## Ti2AlC (P63/mmc), Ni in an interstitial position (Ni_i)
r²SCAN results
q_Bader(Ni): -2.73 e
Ni site moment, m(Ni): 0 μB
relaxation volume: 6.7 Å^3
shortest Ni-Al interatomic distance: 2.20 Å
shortest Ni-Ti interatomic distance: 2.83 Å

## 4H-SiC (P63mc), C on Si's site next to Si on C's site, 4H polytype, charge 0, on the Si site with 4 C at 1.88 to 1.89 Å and the C site with 4 Si at 1.88 to 1.90 Å
r²SCAN results
remark: such values missed their lab check
initial-state C 1s BE shift vs. pristine bulk (one atom, 0.9 Å from defect center): 2.47 eV
initial-state contribution to the C 1s XPS binding-energy shift from the pristine crystal, averaged over 3 atoms 2.1 Å from the defect centre: 0.83 eV

## interstitial H near the interface of orthorhombic HfO2(100) on amorphous SiO2, 2.8 Å into the amorphous SiO2 from interface 2, bonded to 1 O at charge +1, bonded to 1 Hf + 1 Si at charge -1, Fermi level at the VBM of orthorhombic HfO2, against H2 molecules
HSE results
remark: one site in one model; its depth differs with its charge; not checked against measurements
formation energy for a defect charge of +1: -4.01 eV
formation energy for a defect charge of -1: 4.64 eV

## aqueous [Ge(C3H4O3)(OH)4]²⁻ ion, octahedral, singlet, ligand bound by 1 alcohol O and 1 carboxyl O; ligand, in any protonation state: L-lactate
ωB97M-V/SMD//B3LYP-D4 with no outer waters results
Wiberg index of the Ge–O_alc bond to the ligand: 0.54
Wiberg bond index (WBI) for Ge–O(carboxyl): 0.37
smallest WBI between Ge and coordinated OH⁻: 0.55
max. WBI(Ge–OH): 0.59

## Mg on Ga's site with added H near the interface of Al2O3 on GaN(0001), 6.2 Å into the GaN from interface 1, the Ga face, (0001), of GaN against Al2O3
r²SCAN results
remark: one site in one model; not checked against measurements
energy gain upon attaching an isolated hydrogen atom with the electron chemical potential at the VBM of GaN: 3.34 eV
hydrogen binding energy referenced to the isolated atom (Fermi energy at the center of the GaN bandgap, positive if favorable): 2.16 eV
binding energy with respect to free atomic hydrogen for a Fermi level at the GaN conduction-band edge (positive means favourable): 0.98 eV

## amorphous In-Ga-Zn-O (In:Ga:Zn = 4:1:1), In atom (bonded to 6 O; 3.27 Å from the defect) at interstitial H (charge -1; as H on metal; nearest metals Ga at 1.6 Å, In at 2.0 Å, In at 3.1 Å, In at 3.3 Å and In at 3.4 Å)
HSE06 on r2SCAN geometries results
remark: such values missed their lab check, which had only other elements; a learned potential made the glass; usually not the lowest form at this charge; includes a lasting rearrangement of the glass
¹¹⁵In NQCC (C_Q): -145 MHz

## anatase TiO2 co-doped with 1 Pb on Ti and 2 F on O sites per 16 formula units, lowest-energy config. found, stress = 0, SG P-4m2
DD-PBE0 on r2SCAN+rVV10 geometries results
remark: not checked against measurements
calculated band gap Eg: 2.99 eV

## WSe2 (P63/mmc), 2H, relaxed (pure) shear in the (0001)[1-100] system
r2SCAN+rVV10 results
Cauchy shear stress at 1.4% shear strain: 0.21 GPa
Cauchy shear stress at 2.4% shear strain: 0.37 GPa
Cauchy shear stress at 3% shear strain: 0.42 GPa
Cauchy shear stress at 3.5% shear strain: 0.49 GPa
Cauchy shear stress at 4.4% shear strain: 0.55 GPa
Cauchy shear stress at 5.2% shear strain: 0.58 GPa

## wurtzite ZnO co-doped with Na (4.17% of cation sites) and Ga (4.17% of cation sites), 0 GPa, one Zn44Na2Ga2O48 quasirandom supercell, lowest of the unconstrained ferroelectric switching paths found, 48 formula units
r2SCAN+rVV10 results
cell volume per cation at the saddle point: 24.04 Å^3
c/a (TS): 1.597
calculated band gap Eg (at the transition state): 1.19 eV

## amorphous Al2O3 with 7.2 F atoms/nm², surface Al atom (bonded to 4 O and F, and to O of the adsorbate; 1.7 Å below the adsorbate-free surface's top heavy atom) beside intact adsorbed hexafluoroacetylacetone (enol), at a coverage of 0.90/nm²
r2SCAN+rVV10 results
remark: one small patch, and a learned potential made the glass; the surface is metastable, as it has a lower form
length of the shortest aluminum–oxygen bond: 1.82 Å
maximum Al–O bond length: 2.16 Å
interatomic distance between bonded Al and F atoms: 1.83 Å
distance from surface Al to the bonded O atom of the adsorbate: 1.86 Å

## Cu2O (Pn-3m), vacancy–H complex (V_O–H_i), charge -1, C2v symmetry, local vibrational mode: the 2nd highest of 2
r²SCAN results
wave number within the harmonic approximation: 995 cm^-1
ω_harm (72-site cell, 1 k-point): 1048 cm^-1
ω_harm (defect H → D): 714 cm^-1

## hydroxylated monoclinic ZrO2(-111) surface (4.5 bridging OH/nm²), C atom (bonded to 3 C and Ru; one of 2 alike) of intact adsorbed Ru(EtCp)2, at a coverage of 0.75/nm²
r2SCAN ΔSCF on r2SCAN+rVV10 geometries results
remark: not checked against measurements
core-level C 1s binding-energy shift (relative to C bonded to 3 C and Ru in gaseous Ru(EtCp)2): -0.38 eV
initial-state part of the C 1s shift (relative to C bonded to 3 C and Ru in gaseous Ru(EtCp)2): 0.44 eV
final-state (screening) part of the C 1s shift (relative to C bonded to 3 C and Ru in gaseous Ru(EtCp)2): -0.82 eV

## Ti2N (P42/mnm), Hf on Ti's site, rich limits set by the pure elements or spontaneous vacancies, ignoring other compounds
PBEsol on r2SCAN geometries results
remark: not checked against measurements
heat of solution of bulk hafnium at the Ti-rich limit: 0.49 eV
heat of solution of bulk hafnium at the N-rich limit: -1.72 eV

## freestanding (011)-oriented Hf0.5Zr0.5O2 thin film 6 cation layers thick, cut from the ferroelectric orthorhombic Pca2_1 phase, spontaneous polarization along c, Hf and Zr on alternating atomic planes, 1 F⁻ per 37 Å² added at the positive surface with an equal number of O exchanged for F at the negative one
r2SCAN on r2SCAN+rVV10 geometries results
remark: not checked against measurements; the bare film is only metastable
total-energy change from the pristine slab per charge pair introduced at the surfaces, with HF as reactant and H2O as product (negative = exothermic): -4.176 eV

## amorphous indium-zinc oxide (1:5 In:Zn), O atom (bonded to 1 In and 3 Zn at 1.94 to 2.33 Å), no defects, quench #6
LAK on r2SCAN geometries results
remark: such values missed their lab check; a learned potential made the glass
¹⁷O QCC (C_Q): -2.27 MHz

## amorphous SiO2 with 4.1 OH per nm², C atom (bonded to 2 H, O and C; one of 4 alike) of intact adsorbed Hf(OEt)4, coverage 0.34 per nm²
r2SCAN+rVV10 results
remark: one small patch, and a learned potential made the glass; the surface is metastable, as it has a lower form; at best metastable, as a reacted form is lower
interatomic distance between bonded C and H atoms: 1.10 Å
interatomic distance between bonded C and O atoms: 1.40 Å
carbon–carbon bond length: 1.52 Å
height above the topmost non-hydrogen atom of the adsorbate-free surface: 4.2 Å

## H3PO4-induced splitting of Si(OH)2F-OSiH3 (SiO2 model cluster) at its Si–O bond under aqueous conditions, no further explicit solvent waters, etchant at 1 M, associative pathway
PBE0-D3(BJ)/SMD//B3LYP-D4 results
remark: this method missed its lab check
maximum Gibbs energy rise from the reactants or any minimum to a later transition state at 25 °C: 56.4 kJ/mol
log10 of the per-bond transition state theory rate in s⁻¹ at 25 °C in 1 M etchant: 2.9

## the aqueous cleavage of the Al-As bond of Al(OH)2(H2O)-AsH2 (a cluster model of AlAs) by acid hydrolysis with H3O⁺, 3 further explicit waters, etchant at 1 mol/L, an alternative to the lowest path found, hydrolysis
ωB97M-V/C-PCM//B3LYP-D4 results
remark: this method missed its lab check; the metal has fewer neighbors than in many solids, so may react far more easily than its film; the metal may hold too few waters; ωB97M-V's barriers on metals are below measured ones
maximum Gibbs energy rise from the reactants or any minimum to a later transition state at 25 °C: 55.5 kJ/mol

## TiTaN2 (I41/amd), V on Ti's site, an ordered alloy
r²SCAN results
q_Bader(V): 1.51 e
V site moment, m(V): 1.85 μB
relaxation volume: 0.3 Å^3
shortest V-N interatomic distance: 2.15 Å

## c-Si, Bi–vacancy pair (BiSi–VSi), charge 0, spin 1/2, about Cs symmetry, nucleus: Si with 4 Si at 2.36 Å, 3.83 Å from the atom with the most spin, mean of 2 alike
DD-PBE0 on HSE06 geometries results
remark: the ground state is unsure; may be spin-contaminated
spin density integrated over the atom's Voronoi cell: 0.033 electrons

## amorphous indium-gallium oxide (3:1 In:Ga), O atom (bonded to 1 In and 2 Ga; 3.29 Å from the defect) at an O vacancy (charge +2; the missing O was bonded to 2 In and 2 Ga; nearest metals Ga at 2.2 Å, Ga at 2.3 Å, In at 2.3 Å, In at 2.4 Å and Ga at 3.6 Å)
HSE06 on r2SCAN geometries results
remark: such values missed their lab check; a learned potential made the glass; the sign means little, as η is near 1
¹⁷O QCC (C_Q): -5.20 MHz

## single N atom inserted into amorphous Ta4N, average over structural realizations, tunnelling omitted
PBEsol + harmonic transition-state theory on rescaled r2SCAN geometries and vibrations results
remark: not checked against measurements; exchange with the host's own atoms wasn't searched, and may be easier; for H in metallic glasses such barriers are mostly above the measured ones; a learned potential made the glass; may be off by several orders of magnitude
log10 diffusivity (m²/s, 25 °C): -43.0
log10 diffusivity (m²/s, 100 °C): -35.7
log10 diffusivity (m²/s, 400 °C): -22.6

## initially bare tetragonal SrTiO3(001), TiO2-ended, after replacing 14.9 O per nm² by S, 1.21 nm² supercell
rev-vdW-DF2//r2SCAN+rVV10 results
remark: a rebuilt layer, which a real surface needn't reach
change in the vacuum level from the unmodified surface, with potentials aligned deep in the slab: 1.10 eV

## HF-induced splitting of Ti(OH)3-OTi(OH)3 (TiO2 model cluster) at its Ti–O bond under aqueous conditions, 4 extra explicit H2O, [etchant] = 1 M, incoming ligand coordinates to the metal first
ωB97M-V/SMD//B3LYP-D4 results
remark: this method missed its lab check; includes the metal's uptake of water; the metal may hold too few waters; forms with a further bridge, which can be much lower, were left out
complexation free energy at 25 °C (reactant complex minus separated reactants): -4.5 kJ/mol
free energy of the Ti–F bond-forming transition state TS1 relative to the isolated reactants at 25 °C: 6.2 kJ/mol
Gibbs free energy of the intermediate (bond intact, new non-water ligand on the metal) relative to the separated reactants at 25 °C: -47.7 kJ/mol
G(TS2) − G(separated reactants) for the Ti–O bond-breaking step at 25 °C: -5.8 kJ/mol
free energy of the product complex with respect to the isolated reactants at 25 °C: -11.6 kJ/mol